1. Li2NpCl6 [P42/mnm]: r²SCAN shifted to the HSE06 gap ordinary refractive index at 589 nm 1.79, RI at 589 nm (along c) 1.83
2. SrPdV2O8 [P-3m1]: r²SCAN shifted to the HSE06 gap ordinary refractive index at 589 nm 2.34, RI at 589 nm (along c) 2.25
3. thallium lead uranium sulfide (Tl₂Pb₃US₆) [C2/m]: r²SCAN+rVV10 shifted to the HSE06 gap refractive index at 589 nm for light polarized along b 3.11, principal index of refraction at λ = 589 nm with vibration direction 18° from c 3.13, refractive index at 589 nm in a direction 38° from the a axis 3.15
4. triberyllium diphosphide (Be₃P₂) [P4₂/nmc]: r²SCAN shifted to the HSE06 gap ordinary refractive index at 589 nm 3.30, RI at 589 nm (along c) 3.25
5. Br1 I2 La1 [Cmcm]: r²SCAN+rVV10 shifted to the HSE06 gap refractive index at 589 nm for light polarized along a 2.30, refractive index at 589 nm for light polarized along b 2.18, RI at 589 nm (along c) 2.35
6. sodium lithium iron chloride (NaLiFeCl₅) [C2/c]: r²SCAN+U+rVV10 shifted to the HSE06 gap refractive index at 589 nm in a direction 20° from the a axis 1.84, refractive index at 589 nm for light polarized along b 1.86, principal index of refraction at λ = 589 nm with vibration direction 42° from c 1.91
7. zinc nickel iron oxide (ZnNiFe₄O₈) [R3m]: r²SCAN+U shifted to the HSE06 gap ordinary refractive index at 589 nm 2.29, RI at 589 nm (along c) 2.31
8. BaAlNbO5 [C2/c]: r²SCAN shifted to the HSE06 gap refractive index at 589 nm in a direction 12° from the a axis 2.01, refractive index at 589 nm for light polarized along b 2.02, principal index of refraction at λ = 589 nm with vibration direction 12° from c 2.07